DFT results

According to BEEF-vdW, LaPuBr6 (P-3) (remark: doubtful: it includes the strain energy of another functional's geometry) has an enthalpy of mixing ΔH_mix from the P63/m end members PuBr3 and LaBr3 of 5.417 meV atom⁻¹.